Computed values

r2SCAN predicts that Sb substituting for Si at the coincidence interface of Si-terminated NiSi2(111) with N-terminated TiN(111) (substituting on the most compressed Si site, one solute atom per 0.88 nm², matched at 7:12 surface cells, rotated by 10.9°, TiN strained by -2.8% and -2.8%) (remark: not checked against measurements; an idealized interface, with no sites tried inside the TiN) has a segregation energy E_seg (zero: solute substituting in bulk NiSi2, negative: bound) of 1.88 eV.